DFT results

We ran r2SCAN on Ag3SrSb2 (space group C2/m) and found that its maximum phonon frequency ω_max at the Gamma point (no NAC) is 163 cm^-1.